Relaxed structures from a DFT study of these cases:
- a regular As-As bond with added H near the interface of Al2O3 on As-terminated In0.5Ga0.5As(001)
- a regular As-As bond near the interface of Al2O3 on As-terminated In0.5Ga0.5As(001)

They can include metastable forms and reference structures, such as a clean host or a free molecule. Learned potentials proposed many of the starting structures, and made any amorphous part.

A periodic cell (Al58As56Ga24H5In24O81, charge +1), relaxed in r2SCAN:
248
Lattice="11.849 0 0 0 11.7451 0 -0.5169 -0.4714 31.2563" pbc="T T T"
As 7.6 6.936 0.109
As 8.054 2.236 0.164
As 4.177 4.693 0.184
H 5.356 5.676 0.23
As 1.079 0.887 0.383
As 10.858 5.047 0.393
As 0.885 6.706 0.492
As 3.631 9.412 0.628
As 11.024 11.036 0.571
In 6.017 8.658 1.414
Ga 8.84 0.314 1.694
In -0.026 2.989 1.718
In 5.845 3.025 1.674
Ga 8.99 5.959 1.79
Ga 2.853 11.426 1.758
Ga 2.803 5.836 1.909
In 0.016 8.795 1.859
As 7.531 10.277 2.938
As 4.237 1.386 3.007
As 7.522 4.418 3.17
As 4.373 7.295 3.172
As 10.233 1.571 3.269
As 1.584 4.266 3.32
As 10.189 7.427 3.325
As 1.558 10.175 3.425
In 5.898 -0.059 4.499
In 11.757 -0.03 4.743
Ga 2.978 2.807 4.693
Ga 8.779 2.943 4.717
In -0.057 5.834 4.692
In 5.862 5.795 4.695
Ga 3.016 8.689 4.731
Ga 8.784 8.883 4.669
As 7.426 1.391 6.09
As 7.438 7.347 6.111
As 4.344 10.253 6.105
As 1.569 1.405 6.161
As 4.301 4.285 6.159
As 10.168 4.392 6.16
As 1.571 7.263 6.153
As 10.152 10.251 6.184
Ga 2.929 -0.086 7.607
Ga 8.782 -0.037 7.613
In 5.872 2.826 7.648
In -0.066 2.889 7.604
Ga 2.893 5.762 7.595
Ga 8.792 5.873 7.601
In -0.065 8.731 7.613
In 5.862 8.768 7.642
As 10.166 1.41 9.047
As 4.241 7.245 9.039
As 4.26 1.37 9.112
As 1.52 4.344 9.081
As 7.44 4.371 9.066
As 10.156 7.292 9.094
As 1.539 10.205 9.068
As 7.451 10.244 9.102
In -0.093 -0.073 10.524
Ga 2.872 2.859 10.536
Ga 8.812 2.886 10.506
Ga 2.869 8.676 10.521
In 5.855 -0.082 10.617
In -0.135 5.765 10.552
In 5.793 5.788 10.559
Ga 8.796 8.772 10.574
As 1.467 1.435 11.982
As 7.459 1.469 12.014
As 4.211 4.299 12.049
As 10.155 4.264 12.043
As 1.456 7.234 11.991
As 7.392 7.277 11.994
As 4.266 10.097 11.985
As 10.18 10.229 12.039
Ga 2.86 -0.119 13.29
Ga 8.724 5.758 13.402
Ga 8.839 0.028 13.476
Ga 2.744 5.72 13.471
In -0.11 8.695 13.508
In -0.103 2.827 13.594
In 5.861 2.882 13.552
In 5.826 8.671 13.589
As 4.194 1.284 14.776
As 1.502 10.29 14.815
As 4.074 7.154 14.927
As 10.038 7.181 14.871
As 7.486 10.304 14.876
As 7.374 4.462 15.049
As 10.187 1.38 15.141
As 1.448 4.29 15.126
In 5.676 -0.185 16.338
Ga 8.852 8.82 16.319
Ga 2.904 8.882 16.273
Ga 2.827 2.558 16.391
Ga 8.741 2.962 16.452
In 11.574 5.805 16.485
In -0.038 -0.209 16.602
In 5.562 5.744 16.576
As 0.817 7.992 17.496
As 6.638 7.994 17.507
H 8.451 0.354 17.717
As 7.342 1.389 17.725
As 2.158 0.624 17.784
As 4.581 3.536 17.765
As 10.71 9.489 17.937
As 4.728 9.632 17.863
As 9.99 4.513 18.218
H 1.158 7.715 18.947
Al 2.974 3.922 19.418
O 1.367 4.621 19.731
O 9.547 11.434 19.73
Al -0.202 3.693 19.832
O 6.842 5.86 19.813
Al 8.603 5.676 19.947
Al 6.881 7.803 19.906
O -0.049 1.9 19.954
Al 1.54 1.013 20.079
Al 7.415 1.709 20.15
O 6.888 9.56 20.229
O 4.431 0.31 20.352
O 8.736 7.442 20.406
Al 10.352 0.985 20.474
O 9.091 2.278 20.492
Al 8.269 10.626 20.522
O 3.771 5.124 20.565
Al 5.554 10.772 20.596
O 2.694 2.479 20.68
O 6.05 2.756 20.694
Al 4.453 1.929 20.763
O 7.059 0.135 20.905
Al 5.432 5.701 20.858
Al 2.076 5.806 21.022
O 5.403 7.465 21.075
O 1.107 -0.166 21.283
O 2.577 7.485 21.403
O 11.097 3.819 21.556
O 8.707 4.917 21.577
O 0.324 6.361 21.565
Al 9.796 8.206 21.664
O -0.362 8.852 21.854
O 9.07 9.826 21.887
Al 9.29 3.272 21.972
Al 4.095 8.27 21.997
O 4.69 9.985 22.027
O 10.447 0.662 22.256
Al 6.14 3.285 22.443
O 6.205 5.086 22.392
Al 1.024 7.801 22.393
Al 0.597 10.357 22.366
O 4.369 2.626 22.498
O 1.911 4.72 22.481
O 7.753 2.503 22.624
Al 0.114 4.961 22.587
Al 2.645 3.148 22.664
Al 7.89 5.859 22.887
O 9.236 7.128 23.005
O 1.855 9.343 23.062
Al 9.675 10.797 23.226
Al 11.369 1.77 23.3
O 1.195 2.349 23.277
O 10.053 2.918 23.623
Al 4.737 10.94 23.58
O 5.823 0.716 23.709
O 4.044 7.674 23.704
O 11.36 10.693 23.826
O 8.413 -0.033 24.031
Al 7.411 1.424 23.985
O 3.476 0.471 24.12
O 1.198 7.189 24.078
O 7.022 6.994 24.221
O 6.085 3.104 24.3
O 8.289 4.817 24.349
O 11.362 5.123 24.275
Al 4.573 1.916 24.396
O 6.073 10.025 24.443
O 8.994 9.394 24.539
O 3.155 3.26 24.588
Al 8.722 7.675 24.633
Al 2.516 8.489 24.563
Al 9.911 4.201 24.828
Al 5.321 7.113 24.762
O 3.684 9.917 24.868
O -0.101 1.379 25.013
Al 7.671 10.399 25.026
Al 6.647 4.604 25.058
Al 1.474 2.375 25.164
O 5.064 5.411 25.246
Al 0.807 5.925 25.303
Al -0.179 -0.314 25.389
Al 2.951 -0.329 25.667
O 7.822 1.581 25.798
Al 3.556 4.558 25.785
O 2.474 5.877 25.942
Al 5.21 9.779 26.008
O 1.281 10.723 26.003
O 9.381 7.019 26.072
O 4.862 1.979 26.245
O 0.927 3.728 26.155
O 2.379 1.284 26.267
O 5.219 8.021 26.279
O 2.132 8.388 26.321
O 9.812 3.376 26.377
O 10.248 -0.045 26.451
Al 9.472 1.59 26.535
Al 6.493 2.315 26.719
O 6.817 4.06 26.699
O 7.079 10.04 26.677
O 0.247 6.605 26.856
O 4.372 11.113 26.867
Al 10.594 7.431 27.218
O 11.054 9.16 27.314
O 3.362 3.815 27.445
Al 1.062 9.489 27.354
Al 3.43 2.011 27.512
Al 2.092 6.921 27.48
Al 1.08 3.67 27.918
Al 5.184 7.558 28.01
Al 10.514 10.758 27.968
Al 9.659 3.642 28.202
O 6.665 6.577 28.221
O 9.348 1.875 28.31
Al 6.724 4.819 28.284
O 3.808 6.487 28.257
O 6.832 2.018 28.391
Al 7.494 10.075 28.375
O 0.323 11.077 28.435
O 1.729 2.085 28.595
O 11.299 4.074 28.602
Al 4.653 11.256 28.635
O 8.429 4.788 28.746
O 1.619 5.277 28.703
O 1.731 8.406 28.67
O 4.678 9.124 28.718
O 8.924 11.094 28.668
O 10.224 6.737 28.838
O 4.367 1.351 28.904
Al 3.566 4.859 28.975
O 5.349 4.089 29.095
O 8.062 8.568 29.149
O 2.88 11.013 29.135
O 6.41 11.242 29.067
Al 7.977 0.87 29.18
Al 8.378 6.641 29.243
Al 1.452 0.414 29.274
Al -0.208 5.638 29.448
Al 3.042 9.238 29.557
Al 5.609 2.383 29.671
H 7.957 8.64 30.124
H 10.379 10.091 30.394

A periodic cell (Al58As56Ga24H5In24O81, charge +1), relaxed in r2SCAN:
248
Lattice="11.849 0 0 0 11.7451 0 -0.5169 -0.4714 31.2563" pbc="T T T"
As 0.929 0.756 0.216
As 7.953 2.109 0.246
As 4.134 4.712 0.198
As 8.133 7.775 0.249
As 10.684 4.864 0.39
H 5.247 5.733 0.381
As 0.7 6.539 0.513
As 3.454 9.362 0.629
As 9.634 9.726 0.622
In 11.82 2.773 1.57
In 5.758 8.758 1.598
Ga 2.644 11.481 1.605
Ga 8.541 0.04 1.742
In 5.707 2.957 1.712
Ga 2.642 5.724 1.919
Ga 9.023 5.944 1.851
In 11.699 8.633 1.92
As 4.106 1.302 3.017
As 10.102 1.405 3.112
As 7.4 4.432 3.106
As 4.194 7.195 3.202
As 7.286 10.189 3.195
As 1.43 4.126 3.302
As 1.409 10.154 3.32
As 10.138 7.286 3.515
Ga 8.701 2.843 4.585
In 5.672 11.668 4.645
Ga 2.855 2.728 4.689
In 5.733 5.724 4.711
Ga 2.816 8.651 4.695
In 11.596 11.637 4.688
In 11.73 5.65 4.79
Ga 8.663 8.755 4.781
As 1.432 1.305 6.141
As 7.334 1.371 6.079
As 4.144 10.159 6.149
As 4.18 4.206 6.168
As 10.032 4.236 6.166
As 1.462 7.193 6.175
As 7.296 7.239 6.174
As 10.048 10.187 6.208
Ga 8.676 -0.082 7.61
In 11.682 2.784 7.616
Ga 2.803 5.705 7.611
Ga 8.682 5.757 7.615
In 11.674 8.663 7.632
Ga 2.773 11.591 7.636
In 5.774 2.772 7.659
In 5.725 8.709 7.666
As 4.154 1.304 9.109
As 10.066 1.333 9.075
As 1.419 4.275 9.077
As 7.337 4.295 9.103
As 4.138 7.177 9.077
As 10.051 7.206 9.093
As 1.419 10.131 9.107
As 7.343 10.191 9.096
Ga 2.786 2.805 10.537
Ga 8.728 2.822 10.529
In 5.76 -0.132 10.622
In 11.659 -0.134 10.557
In 5.707 5.736 10.588
In 11.632 5.706 10.558
Ga 2.773 8.617 10.552
Ga 8.699 8.712 10.565
As 1.391 1.382 11.993
As 7.374 1.409 12.028
As 1.37 7.171 12.015
As 7.311 7.229 12.011
As 4.183 10.046 12.001
As 4.128 4.24 12.064
As 10.081 4.207 12.055
As 10.085 10.162 12.051
Ga 2.791 -0.16 13.307
Ga 8.663 5.715 13.407
Ga 8.766 -0.022 13.486
Ga 2.678 5.67 13.492
In -0.183 8.654 13.522
In -0.16 2.786 13.607
In 5.797 2.84 13.564
In 5.755 8.634 13.606
As 4.137 1.244 14.791
As 1.435 10.248 14.831
As 4.012 7.109 14.948
As 9.973 7.138 14.881
As 7.421 10.265 14.893
As 10.136 1.333 15.148
As 1.394 4.243 15.147
As 7.322 4.422 15.056
Ga 8.791 8.78 16.325
Ga 2.853 8.852 16.289
In 5.623 -0.213 16.359
Ga 2.784 2.516 16.416
Ga 8.703 2.927 16.453
In 11.532 5.782 16.485
In -0.085 -0.24 16.629
In 5.528 5.715 16.589
As 0.762 7.966 17.512
As 6.591 7.969 17.521
H 8.416 0.32 17.715
As 7.314 1.361 17.739
As 2.129 0.579 17.799
As 4.563 3.499 17.771
As 10.649 9.455 17.944
As 4.679 9.603 17.88
As 9.983 4.505 18.24
H 1.088 7.671 18.963
Al 3.001 3.96 19.435
O 9.585 -0.248 19.717
O 1.399 4.665 19.747
Al -0.17 3.738 19.844
O 6.879 5.888 19.832
Al 6.914 7.838 19.913
O -0.004 1.948 19.963
Al 8.636 5.708 19.97
Al 1.577 1.048 20.093
Al 7.455 1.739 20.156
O 6.929 9.606 20.197
O 4.496 0.362 20.325
O 8.766 7.478 20.426
Al 10.39 1.042 20.467
O 9.124 2.326 20.5
Al 8.316 10.666 20.505
O 3.814 5.161 20.573
Al 5.602 10.817 20.593
Al 4.503 1.983 20.736
O 2.733 2.514 20.685
O 6.105 2.806 20.692
O 7.108 0.169 20.926
Al 5.473 5.743 20.879
Al 2.118 5.845 21.037
O 5.448 7.508 21.09
O 1.164 -0.118 21.311
O 2.624 7.519 21.418
O 11.139 3.854 21.575
O 8.757 4.964 21.609
O 0.367 6.4 21.582
Al 9.851 8.252 21.661
O -0.306 8.898 21.865
O 9.128 9.877 21.868
Al 9.334 3.313 21.985
Al 4.14 8.312 22.007
O 4.722 10.033 22.007
O 10.5 0.719 22.247
Al 6.184 3.335 22.443
O 6.251 5.134 22.414
Al 1.072 7.84 22.406
Al 0.658 10.399 22.384
O 4.426 2.661 22.493
O 1.956 4.756 22.494
O 7.796 2.565 22.634
Al 0.157 4.999 22.602
Al 2.703 3.186 22.674
Al 7.945 5.909 22.916
O 9.32 7.171 23.018
O 1.914 9.377 23.07
Al 9.738 10.876 23.192
Al 11.424 1.812 23.308
O 1.251 2.394 23.291
O 10.093 2.949 23.643
Al 4.787 10.977 23.563
O 4.108 7.713 23.72
O 5.89 0.742 23.751
O 11.412 10.76 23.824
O 8.477 0.056 23.992
Al 7.463 1.501 24.004
O 3.531 0.512 24.105
O 1.253 7.225 24.089
O 7.095 7.081 24.198
O 6.137 3.141 24.307
O 11.403 5.156 24.295
Al 4.631 1.947 24.411
O 8.343 4.876 24.403
O 6.128 10.012 24.37
O 9.049 9.482 24.5
O 3.227 3.308 24.595
Al 8.777 7.771 24.607
Al 2.579 8.532 24.567
Al 5.406 7.18 24.771
Al 9.964 4.216 24.858
O 3.758 9.96 24.853
Al 7.706 10.489 24.934
O -0.046 1.43 25.025
Al 6.702 4.613 25.096
Al 1.534 2.417 25.172
O 5.15 5.474 25.265
Al 0.873 5.946 25.304
Al -0.127 -0.265 25.401
Al 3.013 -0.289 25.655
O 7.893 1.646 25.814
Al 3.637 4.609 25.792
O 2.539 5.917 25.943
O 1.352 10.754 25.949
Al 5.295 9.842 25.975
O 9.346 7.215 26.142
O 0.994 3.777 26.164
O 2.448 1.324 26.257
O 4.932 1.991 26.253
O 5.36 8.083 26.315
O 2.222 8.438 26.325
O 9.869 3.433 26.435
O 10.315 0.019 26.488
Al 9.528 1.645 26.586
O 7.124 10.253 26.588
O 6.845 4.078 26.744
Al 6.552 2.317 26.764
O 0.291 6.653 26.832
O 4.418 11.126 26.866
Al 10.674 7.525 27.225
O 11.153 9.234 27.31
O 3.484 3.862 27.445
H 8.318 8.143 27.362
Al 1.154 9.569 27.354
Al 3.491 2.044 27.519
Al 2.161 6.974 27.468
Al 1.129 3.699 27.928
Al 10.631 10.826 28.004
Al 5.222 7.606 28.051
Al 9.716 3.686 28.289
Al 6.763 4.824 28.333
O 3.856 6.521 28.256
O 8.286 8.457 28.299
Al 7.62 10.127 28.266
O 9.401 1.915 28.366
O 6.905 2.03 28.434
O 6.631 6.567 28.415
O 0.465 11.139 28.377
O 1.83 2.149 28.577
O 11.368 4.116 28.645
Al 4.719 11.242 28.636
O 1.678 5.329 28.679
O 1.776 8.433 28.66
O 9.033 11.102 28.732
O 8.475 4.874 28.774
O 10.335 6.773 28.826
O 4.714 9.154 28.766
O 4.438 1.353 28.89
Al 3.628 4.89 28.979
O 6.5 11.21 29.038
Al 8.041 0.867 29.243
O 5.421 4.098 29.196
Al 8.474 6.743 29.197
O 2.961 11.033 29.162
Al 1.546 0.48 29.342
Al -0.086 5.714 29.393
Al 3.067 9.267 29.58
Al 5.66 2.356 29.709
H 9.606 9.423 30.46

A periodic cell (Al58As56Ga24H5In24O81, charge +1), relaxed in r2SCAN:
248
Lattice="11.849 0 0 0 11.7451 0 -0.5169 -0.4714 31.2563" pbc="T T T"
As 0.91 0.74 0.211
As 7.963 2.092 0.201
As 4.175 4.724 0.203
As 8.131 7.732 0.337
As 10.705 4.96 0.433
H 5.283 5.749 0.38
As 0.767 6.579 0.572
As 3.421 9.367 0.623
As 9.629 9.711 0.658
In 11.821 2.783 1.534
In 5.706 8.787 1.643
Ga 2.644 11.499 1.607
Ga 8.532 0.057 1.742
In 5.745 2.95 1.678
Ga 2.68 5.709 1.947
Ga 9.028 5.965 1.944
In 11.717 8.662 1.956
As 4.127 1.314 3.005
As 10.107 1.422 3.102
As 7.41 4.419 3.124
As 4.199 7.195 3.234
As 7.293 10.193 3.202
As 1.434 4.114 3.298
As 1.429 10.181 3.344
As 10.18 7.308 3.568
In 5.676 -0.066 4.649
Ga 8.712 2.842 4.599
Ga 2.864 2.724 4.685
In 5.753 5.724 4.725
Ga 2.821 8.661 4.718
In 11.601 11.661 4.693
In 11.759 5.641 4.812
Ga 8.675 8.766 4.804
As 1.445 1.313 6.149
As 7.341 1.373 6.087
As 4.184 4.209 6.167
As 10.044 4.236 6.176
As 1.475 7.198 6.193
As 7.309 7.244 6.186
As 4.157 10.167 6.16
As 10.059 10.208 6.217
Ga 8.683 -0.072 7.623
In 11.695 2.789 7.628
Ga 2.819 5.709 7.622
Ga 8.696 5.761 7.623
In 11.679 8.672 7.639
Ga 2.781 11.597 7.644
In 5.778 2.779 7.662
In 5.737 8.714 7.676
As 4.161 1.311 9.114
As 10.076 1.341 9.083
As 1.429 4.282 9.085
As 7.344 4.3 9.105
As 4.15 7.182 9.084
As 10.058 7.213 9.099
As 1.427 10.136 9.112
As 7.351 10.198 9.104
Ga 2.793 2.811 10.544
Ga 8.735 2.829 10.533
In 5.766 -0.126 10.628
In 11.666 -0.129 10.564
In 5.717 5.74 10.595
In 11.639 5.713 10.563
Ga 2.781 8.622 10.556
Ga 8.706 8.718 10.572
As 1.397 1.389 11.997
As 7.38 1.416 12.029
As 1.377 7.178 12.016
As 7.318 7.235 12.015
As 4.19 10.051 12.002
As 4.135 4.245 12.067
As 10.086 4.214 12.057
As 10.09 10.168 12.054
Ga 2.798 -0.156 13.308
Ga 8.668 5.719 13.411
Ga 8.771 -0.014 13.488
Ga 2.682 5.676 13.492
In -0.177 8.659 13.523
In -0.157 2.792 13.61
In 5.803 2.846 13.567
In 5.76 8.64 13.61
As 4.143 1.248 14.788
As 1.438 10.256 14.828
As 4.014 7.114 14.946
As 9.978 7.144 14.879
As 7.425 10.274 14.892
As 10.137 1.341 15.149
As 1.398 4.251 15.145
As 7.325 4.427 15.058
Ga 8.795 8.787 16.32
Ga 2.854 8.858 16.284
In 5.63 -0.204 16.362
Ga 2.787 2.521 16.409
Ga 8.704 2.933 16.458
In 11.534 5.786 16.485
In -0.084 -0.233 16.625
In 5.526 5.717 16.588
As 0.763 7.971 17.508
As 6.591 7.974 17.505
H 8.425 0.326 17.724
As 7.319 1.365 17.746
As 2.131 0.586 17.79
As 4.565 3.5 17.765
As 10.651 9.461 17.938
As 4.679 9.607 17.871
As 9.978 4.508 18.229
H 1.091 7.682 18.959
Al 2.994 3.953 19.424
O 9.595 -0.259 19.731
O 1.391 4.66 19.731
Al -0.181 3.738 19.835
O 6.869 5.887 19.811
Al 6.909 7.84 19.896
O -0.016 1.952 19.95
Al 8.624 5.704 19.956
Al 1.565 1.057 20.078
Al 7.452 1.744 20.165
O 6.928 9.61 20.181
O 4.499 0.37 20.318
O 8.757 7.476 20.405
Al 10.388 1.04 20.478
O 9.122 2.325 20.502
Al 8.314 10.664 20.506
O 3.806 5.163 20.551
Al 5.605 10.823 20.583
Al 4.497 1.988 20.741
O 2.725 2.511 20.673
O 6.101 2.808 20.697
O 7.11 0.168 20.925
Al 5.464 5.742 20.86
Al 2.113 5.845 21.016
O 5.441 7.51 21.065
O 1.128 -0.112 21.284
O 2.614 7.525 21.378
O 11.132 3.853 21.567
O 8.738 4.956 21.589
O 0.363 6.396 21.565
Al 9.83 8.243 21.654
O -0.325 8.896 21.837
O 9.105 9.866 21.878
Al 9.326 3.316 21.991
Al 4.129 8.322 21.971
O 4.727 10.038 21.993
O 10.477 0.729 22.264
O 6.238 5.14 22.398
Al 1.064 7.85 22.364
Al 0.635 10.402 22.356
O 4.413 2.68 22.486
Al 6.181 3.336 22.451
O 1.958 4.761 22.478
O 7.793 2.551 22.637
Al 0.159 4.994 22.588
Al 2.692 3.189 22.68
Al 7.925 5.902 22.9
O 9.288 7.158 22.995
O 1.911 9.392 23.018
Al 9.724 10.854 23.201
Al 11.403 1.834 23.311
O 1.232 2.403 23.288
Al 4.785 10.999 23.542
O 5.877 0.767 23.705
O 10.089 2.982 23.653
O 4.091 7.717 23.676
O 11.399 10.737 23.809
O 8.462 0.003 24.024
Al 7.466 1.465 23.992
O 3.525 0.532 24.088
O 1.242 7.265 24.056
O 7.083 7.057 24.235
O 6.12 3.163 24.308
O 11.427 5.158 24.283
Al 4.627 1.962 24.399
O 8.326 4.866 24.37
O 6.126 10.057 24.378
Al 2.574 8.559 24.524
O 9.06 9.418 24.535
O 3.206 3.303 24.59
Al 8.81 7.698 24.634
Al 5.37 7.164 24.742
O 3.742 9.982 24.812
Al 9.955 4.269 24.869
O -0.066 1.421 25.015
Al 7.72 10.416 24.98
Al 6.696 4.638 25.095
Al 1.52 2.405 25.175
O 5.124 5.468 25.26
Al 0.856 6.007 25.263
Al -0.146 -0.273 25.378
Al 3.003 -0.283 25.633
O 7.886 1.646 25.792
Al 3.616 4.599 25.787
O 2.51 5.903 25.909
O 1.335 10.76 25.929
O 9.53 6.982 26.024
Al 5.272 9.845 25.951
O 4.934 1.99 26.237
O 0.969 3.714 26.204
O 5.203 8.097 26.245
O 2.445 1.315 26.253
O 2.207 8.455 26.285
O 9.848 3.442 26.431
O 10.295 0.007 26.468
Al 9.521 1.644 26.561
O 7.117 10.094 26.62
Al 6.553 2.343 26.738
O 6.883 4.099 26.745
O 0.333 6.652 26.838
O 4.41 11.127 26.848
Al 10.675 7.477 27.219
O 11.12 9.205 27.28
Al 1.123 9.571 27.322
O 3.51 3.85 27.436
Al 2.112 7.003 27.41
Al 3.496 2.033 27.507
Al 1.069 3.621 27.949
Al 5.03 7.628 27.957
Al 10.61 10.797 27.97
H 7.488 7.648 28.144
O 6.434 6.633 28.198
O 9.367 1.89 28.342
Al 9.671 3.677 28.266
Al 6.761 4.942 28.296
O 3.713 6.527 28.25
Al 7.633 9.964 28.303
O 6.889 1.986 28.397
O 0.439 11.117 28.361
O 8.234 8.257 28.512
O 1.827 2.11 28.583
O 1.742 8.45 28.629
Al 4.717 11.228 28.62
O 11.321 4.065 28.686
O 4.647 9.164 28.742
O 9.02 11.01 28.712
O 8.487 4.965 28.778
O 1.664 5.186 28.75
O 4.446 1.35 28.884
O 10.527 6.771 28.892
Al 3.584 4.875 28.963
O 6.515 11.142 29.008
Al 7.981 0.773 29.185
O 5.457 4.135 29.174
O 2.947 11.045 29.157
Al 1.524 0.458 29.329
Al 0 5.616 29.475
Al 8.852 6.663 29.517
Al 3.015 9.283 29.569
Al 5.674 2.385 29.663
H 9.601 9.385 30.492

A periodic cell (Al58As56Ga24H5In24O81, charge +1), relaxed in r2SCAN:
248
Lattice="11.849 0 0 0 11.7451 0 -0.5169 -0.4714 31.2563" pbc="T T T"
As 0.924 0.725 0.191
As 4.118 4.67 0.179
As 8.114 7.707 0.25
As 7.936 2.125 0.262
As 10.647 4.802 0.389
H 5.228 5.687 0.395
As 0.663 6.48 0.505
As 3.481 9.321 0.602
As 9.603 9.654 0.693
In 11.808 2.736 1.569
In 5.786 8.698 1.575
Ga 2.632 11.418 1.586
In 5.678 2.932 1.733
Ga 8.52 0.035 1.771
Ga 8.997 5.897 1.849
Ga 2.619 5.68 1.91
In 11.691 8.547 1.969
As 4.079 1.258 3.011
As 10.099 1.377 3.125
As 7.381 4.396 3.121
As 4.185 7.158 3.182
As 7.271 10.155 3.197
As 1.418 4.085 3.305
As 1.401 10.11 3.315
As 10.107 7.217 3.54
Ga 8.686 2.813 4.596
In 5.659 11.642 4.643
Ga 2.845 2.692 4.691
In 5.713 5.698 4.713
Ga 2.818 8.613 4.688
In 11.594 11.595 4.69
In 11.725 5.604 4.805
Ga 8.654 8.725 4.786
As 1.422 1.272 6.143
As 7.32 1.34 6.083
As 4.135 10.127 6.146
As 4.167 4.174 6.17
As 10.02 4.199 6.178
As 1.456 7.163 6.172
As 7.281 7.211 6.176
As 10.041 10.155 6.212
Ga 8.667 -0.11 7.612
In 11.675 2.75 7.624
Ga 2.794 5.677 7.612
Ga 8.671 5.732 7.616
In 11.67 8.632 7.634
Ga 2.766 11.56 7.635
In 5.765 2.748 7.662
In 5.716 8.683 7.67
As 4.143 1.278 9.108
As 10.055 1.305 9.079
As 1.408 4.25 9.078
As 7.326 4.272 9.105
As 4.127 7.152 9.078
As 10.04 7.182 9.094
As 1.411 10.105 9.108
As 7.332 10.167 9.098
Ga 2.778 2.783 10.538
Ga 8.72 2.801 10.529
In 5.752 -0.153 10.624
In 11.653 -0.157 10.56
In 5.699 5.716 10.591
In 11.623 5.684 10.56
Ga 2.766 8.595 10.554
Ga 8.691 8.691 10.565
As 1.382 1.364 11.994
As 7.364 1.392 12.027
As 1.361 7.151 12.015
As 7.301 7.212 12.012
As 4.174 10.027 12.003
As 4.119 4.22 12.063
As 10.071 4.188 12.056
As 10.074 10.143 12.05
Ga 2.786 -0.174 13.309
Ga 8.654 5.699 13.406
Ga 8.759 -0.035 13.484
Ga 2.67 5.653 13.491
In -0.19 8.64 13.519
In -0.167 2.771 13.608
In 5.791 2.827 13.565
In 5.747 8.62 13.61
As 4.131 1.234 14.791
As 1.423 10.239 14.828
As 4.001 7.095 14.948
As 9.965 7.126 14.875
As 7.412 10.258 14.891
As 10.125 1.323 15.148
As 1.386 4.232 15.147
As 7.313 4.411 15.058
Ga 2.843 8.845 16.283
Ga 8.782 8.769 16.316
In 5.62 -0.218 16.362
Ga 2.775 2.504 16.416
Ga 8.696 2.919 16.455
In 11.525 5.776 16.481
In -0.095 -0.246 16.629
In 5.518 5.704 16.592
As 0.75 7.96 17.51
As 6.578 7.967 17.507
H 8.414 0.319 17.728
As 7.31 1.359 17.75
As 2.119 0.571 17.796
As 4.55 3.491 17.776
As 10.636 9.448 17.936
As 4.664 9.597 17.872
As 9.976 4.511 18.236
H 1.073 7.664 18.962
Al 2.994 3.973 19.439
O 9.605 -0.229 19.728
O 1.395 4.684 19.748
O 6.874 5.904 19.821
Al -0.178 3.765 19.851
Al 6.914 7.858 19.896
O -0.009 1.979 19.956
Al 8.63 5.723 19.955
Al 1.566 1.075 20.08
Al 7.459 1.761 20.167
O 6.935 9.632 20.17
O 4.511 0.388 20.309
O 8.764 7.499 20.398
Al 10.395 1.069 20.479
O 9.125 2.35 20.51
Al 8.323 10.687 20.494
O 3.813 5.178 20.564
Al 5.614 10.844 20.584
Al 4.5 2.008 20.731
O 2.723 2.523 20.683
O 6.107 2.826 20.697
O 7.119 0.186 20.931
Al 5.471 5.762 20.871
Al 2.121 5.856 21.04
O 5.451 7.53 21.076
O 1.133 -0.089 21.29
O 2.628 7.536 21.401
O 11.14 3.874 21.586
O 8.748 4.978 21.59
O 0.376 6.413 21.591
Al 9.842 8.271 21.643
O -0.31 8.921 21.841
O 9.119 9.896 21.866
Al 9.332 3.34 22.002
Al 4.141 8.343 21.982
O 4.733 10.061 21.992
O 10.484 0.757 22.266
Al 6.183 3.352 22.447
O 6.248 5.154 22.406
Al 1.075 7.874 22.376
Al 0.651 10.425 22.363
O 4.42 2.683 22.489
O 1.961 4.759 22.493
O 7.797 2.575 22.643
Al 0.167 5.012 22.615
Al 2.691 3.184 22.701
Al 7.942 5.925 22.898
O 9.301 7.187 22.98
O 1.931 9.42 23.023
Al 9.737 10.896 23.182
Al 11.393 1.849 23.341
O 1.23 2.396 23.329
Al 4.799 11.01 23.546
O 5.897 0.77 23.745
O 10.092 3.013 23.672
O 4.109 7.753 23.695
O 11.405 10.767 23.813
O 8.491 0.063 24.021
Al 7.471 1.513 24.015
O 3.536 0.547 24.089
O 1.245 7.309 24.074
O 7.101 7.078 24.219
O 6.126 3.176 24.307
O 11.439 5.188 24.311
Al 4.635 1.976 24.406
O 8.331 4.886 24.37
O 6.14 10.034 24.353
Al 2.594 8.584 24.529
O 9.065 9.463 24.512
O 3.215 3.314 24.598
Al 8.82 7.741 24.612
Al 5.401 7.213 24.755
O 3.771 10.002 24.829
Al 9.96 4.304 24.892
Al 7.724 10.47 24.929
O -0.109 1.431 25.059
Al 6.684 4.677 25.064
Al 1.51 2.415 25.203
O 5.114 5.511 25.231
Al 0.843 6.078 25.299
Al -0.15 -0.277 25.398
Al 3.021 -0.261 25.635
O 7.889 1.682 25.823
Al 3.616 4.633 25.772
O 2.502 5.924 25.924
O 1.357 10.763 25.904
O 9.565 7.02 25.976
Al 5.306 9.875 25.955
O 4.94 2.005 26.246
O 0.978 3.723 26.225
O 2.449 1.326 26.267
O 5.342 8.122 26.29
O 2.271 8.458 26.289
O 9.862 3.461 26.45
O 10.291 0.003 26.543
Al 9.541 1.673 26.56
O 7.141 10.283 26.578
O 6.825 4.153 26.716
Al 6.548 2.397 26.75
O 0.335 6.722 26.88
O 4.429 11.151 26.855
Al 10.644 7.545 27.223
O 11.207 9.247 27.282
Al 1.21 9.569 27.31
O 3.513 3.892 27.43
Al 2.179 7.006 27.449
Al 3.504 2.076 27.506
Al 1.122 3.687 27.965
Al 5.247 7.648 28.022
Al 10.749 10.811 27.998
O 3.862 6.575 28.237
Al 7.632 10.021 28.233
O 9.343 1.898 28.347
Al 9.696 3.707 28.298
Al 6.775 4.878 28.319
O 6.643 6.622 28.375
O 0.563 11.146 28.354
O 6.866 2.205 28.454
O 8.409 8.535 28.46
O 1.873 2.16 28.606
O 1.854 8.488 28.633
Al 4.783 11.303 28.611
O 11.361 4.106 28.673
O 8.48 4.922 28.75
O 1.694 5.324 28.692
O 10.36 6.778 28.819
O 4.815 9.222 28.761
O 6.638 -0.432 28.936
O 4.473 1.399 28.878
Al 3.626 4.938 28.955
O 9.192 11.052 28.951
Al 8.46 6.878 29.09
Al 7.924 0.984 29.235
O 5.404 4.216 29.203
O 3.05 11.078 29.202
Al 1.614 0.492 29.358
Al -0.082 5.732 29.361
Al 3.141 9.307 29.571
Al 5.601 2.484 29.737
H 9.286 10.622 29.843
H 9.741 9.234 30.571
